First-principles data

Dy2O3 (space group Ia-3), Cu on Dy's site, on the 8a site with 6 O neighbours at a mean 2.28 Å by HSE06 → shortest Cu–O separation, defect charge +2 1.91 Å, displacement of Cu from the lattice site in charge state +2 0.00 Å, shortest Cu–O separation, defect charge +1 1.98 Å, displacement of Cu from the lattice site in charge state +1 0.17 Å, shortest Cu–O separation, defect charge 0 2.09 Å, displacement of Cu from the lattice site in charge state 0 0.00 Å
hafnon (hafnium orthosilicate), Cu replacing Hf (CuHf) by r2SCAN → shortest Cu–O separation, defect charge +1 1.95 Å, displacement of Cu from the lattice site in charge state +1 0.43 Å, shortest Cu–O separation, defect charge -1 2.02 Å, displacement of Cu from the lattice site in charge state -1 0.37 Å, shortest Cu–O separation, defect charge -2 2.06 Å, displacement of Cu from the lattice site in charge state -2 0.07 Å